Computed values

Compound  Space group  Case  Method  Remark  Result
BaSrTi2O6  P4/mmm  uniaxial strain ε = -1% along [110]  PBE  -  E(ε) − E(0) 1.049 meV per atom; longitudinal stress in uniaxial tension (+) or compression (−) -2.480 GPa
Pb2SSe  -  sheet, +2% uniaxial strain along a shortest lattice vector  PBEsol  -  E(ε) − E(0) 1.998 meV per atom; uniaxial stress as force per unit width (positive for tension) 0.716 N/m
AgY2Ge2  P4/mbm  (100)-plane biaxial strain: +2%  PBE  -  E(ε) − E(0) 7.142 meV per atom; average of the two in-plane principal stresses (tension taken as positive) 2.679 GPa
Pb5S4Se  C2/m  (001)-plane biaxial strain: -1.5%  r2SCAN  -  E(ε) − E(0) 4.324 meV per atom; average of the two in-plane principal stresses (tension taken as positive) -1.679 GPa
Ga7P6As  Imm2  -1% uniaxial strain along [100]  GFN1-xTB (tight binding)  -  E(ε) − E(0) 0.721 meV per atom; longitudinal stress in uniaxial tension (+) or compression (−) -1.032 GPa
SiSn  R-3m  +2% biaxial strain in the (11-20) plane, other dimensions held  PET-OMat-S (machine-learned potential)  -  E(ε) − E(0) 8.742 meV per atom; average of the two in-plane principal stresses (tension taken as positive) 2.371 GPa
GeSc2Se2Te2  I-4m2  (001)-plane biaxial strain: -0.75%  PBEsol  -  E(ε) − E(0) 1.603 meV per atom; average of the two in-plane principal stresses (tension taken as positive) -1.286 GPa
CsRbSnBr2Cl4  I-4m2  +3% shear strain between [100] and [001]  MACE-MPA-0 (machine-learned potential)  -  E(ε) − E(0) 0.545 meV per atom; shear stress component 0.168 GPa
Sr2PdO3  Immm  (001)-plane biaxial strain: +2.4%  PET-OMat-S (machine-learned potential)  -  E(ε) − E(0) 10.73 meV per atom; average of the two in-plane principal stresses (tension taken as positive) 4.348 GPa
Fe2Co3Cu3  P4mm  +2.4% biaxial strain in the (001) plane  EAM (force field)  -  E(ε) − E(0) 2.753 meV per atom; average of the two in-plane principal stresses (tension taken as positive) 1.309 GPa
HfV4C3  P63/mmc  uniaxial strain ε = +2% along [0001]  GFN1-xTB (tight binding)  doubtful: it relaxed to a cell whose proportions differ from the given one's by over 8%  E(ε) − E(0) 3.085 meV per atom; longitudinal stress in uniaxial tension (+) or compression (−) 4.298 GPa
GaAlSb2  R3m  +2% biaxial (0001) strain at constant perpendicular cell length  PBEsol  -  E(ε) − E(0) 8.655 meV per atom; average of the two in-plane principal stresses (tension taken as positive) 2.338 GPa
WTe2  -  sheet, +1% biaxial strain in its plane  SevenNet-0 (machine-learned potential)  -  E(ε) − E(0) 1.423 meV per atom; mean in-plane 2D stress (positive = tensile) 0.588 N/m
Pb3Se2Te  P-3m1  (0001)-plane biaxial strain: +1.5%  MACE-MPA-0 (machine-learned potential)  -  E(ε) − E(0) 2.566 meV per atom; average of the two in-plane principal stresses (tension taken as positive) 0.855 GPa
kyanite (Al2SiO5)  P-1  uniaxial strain ε = +3% along [001]  rigid-ion Morse (force field)  -  E(ε) − E(0) 6.443 meV per atom; longitudinal stress in uniaxial tension (+) or compression (−) 7.420 GPa
Bi3Sb3SeS2Te6  -  two-dimensional (2D) nanosheet, biaxial strain ε_∥ = -0.8%  PET-OMAD-S+D3(BJ) (machine-learned potential)  -  E(ε) − E(0) 0.749 meV per atom; mean in-plane 2D stress (positive = tensile) -0.515 N/m
SnGeTe2  R-3m  (11-20)-plane biaxial strain: -1%  MACE-MPA-0 (machine-learned potential)  -  E(ε) − E(0) 1.578 meV per atom; average of the two in-plane principal stresses (tension taken as positive) -0.859 GPa
Hf2SnSiO8  I-4m2  uniaxial strain ε = +2.4% along [110]  PET-OMAD-S (machine-learned potential)  -  E(ε) − E(0) 2.733 meV per atom; longitudinal stress in uniaxial tension (+) or compression (−) 3.130 GPa
PtNiSi2  Pmc21  under +3% shear between [100] and [010]  PET-OMAD-S (machine-learned potential)  -  E(ε) − E(0) 3.725 meV per atom; shear stress component 2.990 GPa
InGa2P3  P3m1  +1.5% biaxial strain in the (0001) plane  GFN1-xTB (tight binding)  -  E(ε) − E(0) 4.486 meV per atom; average of the two in-plane principal stresses (tension taken as positive) 2.006 GPa
cubic Ag2O  Pn-3m  (001)-plane biaxial strain: -1.5%  BLYP  -  E(ε) − E(0) 0.206 meV per atom; average of the two in-plane principal stresses (tension taken as positive) -0.096 GPa
In6GaAlN8  P3m1  +3% biaxial strain in the (0001) plane, other dimensions held  GFN1-xTB (tight binding)  -  E(ε) − E(0) 15.92 meV per atom; average of the two in-plane principal stresses (tension taken as positive) 4.986 GPa
alpha-GaN  -  (0001)-plane biaxial strain: +1.2%  PBE  -  E(ε) − E(0) 3.997 meV per atom; average of the two in-plane principal stresses (tension taken as positive) 4.562 GPa
InGa3Te4  P3m1  uniaxial strain ε = -2% along [1-100]  PBE+D3(BJ)  -  E(ε) − E(0) 2.403 meV per atom; longitudinal stress in uniaxial tension (+) or compression (−) -1.202 GPa